DFT results

1. CuInLa2Si2 (P-6m2), constrained to the La2AgCuSi2 lattice: r2SCAN+D4 density of electronic states g(E) within roughly 0.2 eV on either side of the Fermi level 0.672 states/eV per atom
2. CuPd2In (Fm-3m): r²SCAN density of electronic states g(E) within roughly 0.2 eV on either side of the Fermi level 0.383 states/eV per atom, average band velocity magnitude at EF 8.589 10⁵ m/s
3. WFeMo8 (P-1): r²SCAN (remark: not the ground state) density of electronic states g(E) within roughly 0.2 eV on either side of the Fermi level 0.593 states/eV per atom, spin polarisation in the vicinity of the Fermi level 10.20 %, largest single-site spin moment (m_max) 2.929 μB
4. IrYSi3 (I4mm): PBEsol+SOC density of electronic states g(E) within roughly 0.2 eV on either side of the Fermi level 0.275 states/eV per atom
5. AgNi3Ru2 (P4/mmm), constrained to the Fe2Ni3Ag lattice: vdW-DF-cx density of electronic states g(E) within roughly 0.2 eV on either side of the Fermi level 1.254 states/eV per atom
6. Cu2SnS3 (Imm2), +2% biaxial strain in the (001) plane, other dimensions held: rSCAN density of electronic states g(E) within roughly 0.2 eV on either side of the Fermi level 0.058 states/eV per atom
7. AuPtRuV (Pmmm), (100) in-plane biaxial strain of +3%, no out-of-plane cell relaxation: r²SCAN (remark: doubtful) density of electronic states g(E) within roughly 0.2 eV on either side of the Fermi level 0.788 states/eV per atom, average band velocity magnitude at EF 2.955 10⁵ m/s, spin polarisation in the vicinity of the Fermi level 80.18 %, largest single-site spin moment (m_max) 1.907 μB, strain energy per atom 34.67 meV atom⁻¹, average in-plane normal stress (+ tensile, − compressive) 11.35 GPa
8. IrRuGe (P-62m): TM density of electronic states g(E) within roughly 0.2 eV on either side of the Fermi level 1.059 states/eV per atom
9. In2Pd3S2 (R-3m): GGA-PBEsol density of electronic states g(E) within roughly 0.2 eV on either side of the Fermi level 0.427 states/eV per atom, Hill-averaged shear modulus GH 27.65 GPa, aggregate Young's modulus Y (VRH) 74.83 GPa, c11 115.9 GPa, c12 70.45 GPa, c13 60.57 GPa
10. Cu3CdRh2 (Cmmm), constrained to the Rh2CdZn3 lattice: LDA density of electronic states g(E) within roughly 0.2 eV on either side of the Fermi level 1.057 states/eV per atom
11. B19 IrW, +1.5% (100) biaxial strain: WC density of electronic states g(E) within roughly 0.2 eV on either side of the Fermi level 0.650 states/eV per atom, average band velocity magnitude at EF 5.480 10⁵ m/s
12. Ru7Nb (Cmm2): rev-vdW-DF2 density of electronic states g(E) within roughly 0.2 eV on either side of the Fermi level 0.894 states/eV per atom
13. C40 TaGe2, sheared by +0.75% between the [0001] and [1-100] axes: HSEsol density of electronic states g(E) within roughly 0.2 eV on either side of the Fermi level 0.306 states/eV per atom, strain energy per atom 0.339 meV atom⁻¹, shearing stress 0.923 GPa
14. Sc6Ga2C (Fm-3m), on the lattice of Sc6Ga2O: r²SCAN (remark: doubtful: the average over energy may be far from the value at the Fermi level itself, and can even change the other way) density of electronic states g(E) within roughly 0.2 eV on either side of the Fermi level 0.816 states/eV per atom
15. Co4NbSc (F-43m), +2% (110) biaxial strain: GGA-PBEsol density of electronic states g(E) within roughly 0.2 eV on either side of the Fermi level 1.324 states/eV per atom, strain energy per atom 11.92 meV atom⁻¹, average in-plane normal stress (+ tensile, − compressive) 7.302 GPa
16. Ti4WIr3 (I4/mmm): HSE density of electronic states g(E) within roughly 0.2 eV on either side of the Fermi level 0.417 states/eV per atom